DFT results

r2SCAN gives AlIr2O6 (C2/m) a computed bandgap of 0.0 eV.
HSE06 gives Na4Si3B3O12Br (P-43n) a computed bandgap of 7.0 eV.